First-principles data

formula & space group & case & method & remark & result & lab value \\
\hline
SbI3 & P-31m & - & PBE+D3(BJ) & - & static dielectric constant 17.5 & SbI3 (R-3): static permittivity = 9.1 (at 375 MHz) \\
intermetallic YAu2Cd & Fm-3m & in the unit cell of YAu2In & r²SCAN & without LO-TO splitting & highest zone-center phonon 149 cm⁻¹ & - \\
ordered ZnTe0.75S0.25 & Cm & P1 site ordering, fraction of unlike pairs = 46% & PW91 & - & formation energy -0.45 eV per atom & - \\
indium nitride (InN) & F-43m & - & optB86b-vdW & - & bulk modulus 128 GPa & InN (wurtzite, P63mc): bulk modulus = 139 GPa (X-ray) \\